Simulation summary

* a free-standing (-111) film of 6 cation layers cut from monoclinic (P21/c) Hf0.5Zr0.5O2, Hf and Zr in alternate planes, bare, doped with 2 Sc for Hf and 1 O vacancy per 44 Å² cell, dopants in the middle layers: r2SCAN+rVV10 (remark: not checked against measurements) solution energy (taking up bixbyite Sc2O3 and giving off monoclinic HfO2) 0.794 eV per Sc, magnitude of the change on doping in the vacuum-level step 0.17 eV